r²SCAN+U run on AlVSbO₆ in P4₂nm, #102 finished: hole mass (in the ab plane) = 12 m_e, hole mass (along c) = 14 m_e
r²SCAN+rVV10 run on Ca₂SiSe₄ in Ama2, #40 finished: hole mass (along a) = 0.70 m_e, hole mass (along b) = 0.95 m_e, hole mass (along c) = 2.8 m_e
r²SCAN+rVV10 run on CsLiMgPo₂ in I4̄m2, #119 finished: hole mass (in the ab plane) = 2.0 m_e, hole mass (along c) = 0.62 m_e
r²SCAN+rVV10 run on Na₂Li₂SrBi₂ in R3̄m, #166 finished: hole mass (in the ab plane) = 0.30 m_e, hole mass (along c) = 9.4 m_e
r²SCAN+rVV10 run on LiTl₂NpSe₄ in P2/m, #10 finished: hole mass (at 2° from the normal to the ab plane) = 1.6 m_e, hole mass (along b) = 2.1 m_e, hole mass (at 2° from a) = 8.3 m_e
r²SCAN+rVV10 run on Tl₂HoYSe₄ in P2/m, #10 finished: hole mass (normal to the ab plane) = 0.16 m_e, hole mass (along a) = 0.45 m_e, hole mass (along b) = 0.45 m_e
r2SCAN run on Sr5V3O12Cl in P63/m finished: hole mass (in the ab plane) = 13 m_e, hole mass (along c) = 48 m_e
r2SCAN run on K4CuV5O15Cl in P4 finished: hole mass (along c) = 0.65 m_e
r²SCAN+rVV10 run on RbAgHfTe₃ in P2₁/m, #11 finished: hole mass (along b) = 0.18 m_e, hole mass (at 2° from [101]) = 0.81 m_e, hole mass (at 14° from [10−1]) = 5.1 m_e
r2SCAN run on Yb₂Te₄O₁₁ in C2/c, #15 finished: hole mass (along c) = 1.4 m_e, hole mass (normal to the bc plane) = 6.2 m_e, hole mass (along b) = 8.6 m_e
r²SCAN+rVV10 run on GaCl₃ in C2/m, #12 finished: hole mass (along b) = 1.8 m_e, hole mass (at 4° from c) = 8.3 m_e, hole mass (at 4° from the normal to the bc plane) = 15 m_e
r2SCAN run on SmMnSbO in P4/nmm, #129 finished: hole mass (in the ab plane) = 0.35 m_e, hole mass (along c) = 14 m_e
r²SCAN+rVV10 run on C₁₅H₂₀O₄S in P1̄, #2 finished: hole mass (at 10° from a) = 8.5 m_e
r2SCAN run on Na5PuS5 in C2/m finished: hole mass (along b) = 4.0 m_e, hole mass (at 13° from [10−1]) = 5.8 m_e, hole mass (at 16° from [101]) = 9.7 m_e
r²SCAN+rVV10 run on C₁₀H₁₆N₄O₅ in C2/c, #15 finished: hole mass (along b) = 2.3 m_e, hole mass (along a) = 2.7 m_e
r²SCAN+rVV10 run on monoclinic GaTe in C2/m, #12 finished: hole mass (along a) = 0.24 m_e, hole mass (along b) = 1.0 m_e, hole mass (normal to the ab plane) = 4.2 m_e [observed: hole mass 1.34 m_e (monoclinic)]
r2SCAN run on K2Mg2O3 in P21/c finished: hole mass (at 9° from the normal to the bc plane) = 3.5 m_e, hole mass (along b) = 17 m_e, hole mass (at 9° from c) = 18 m_e
r2SCAN run on Y₂(CN₂)₃ in R3̄c, #167 finished: hole mass (in the ab plane) = 3.7 m_e, hole mass (along c) = 2.1 m_e
r2SCAN run on Rb2HfGe3O9 in P63/m finished: hole mass (in the ab plane) = 10 m_e, hole mass (along c) = 3.2 m_e
r²SCAN+rVV10 run on CH₅N₇O₃ in C2/c, #15 finished: hole mass (at 14° from [10−1]) = 5.1 m_e, hole mass (along [101]) = 12 m_e, hole mass (along b) = 14 m_e
r²SCAN+rVV10 run on C₅H₇BClNO₂ in Pc, #7 finished: hole mass (at 23° from [101]) = 3.6 m_e, hole mass (at 9° from [10−1]) = 17 m_e, hole mass (along b) = 45 m_e
r2SCAN run on AuScO2 in P63/mmc finished: hole mass (in the ab plane) = 0.51 m_e, hole mass (along c) = 3.7 m_e
r2SCAN run on Gd₄Al₄O₁₁ in Pm, #6 finished: hole mass (at 10° from the normal to the bc plane) = 0.52 m_e, hole mass (at 10° from c) = 0.79 m_e, hole mass (along b) = 4.6 m_e
r²SCAN+rVV10 run on BaTe₂ in C2/m, #12 finished: hole mass (along b) = 0.16 m_e, hole mass (at 10° from a) = 0.40 m_e, hole mass (at 10° from the normal to the ab plane) = 2.5 m_e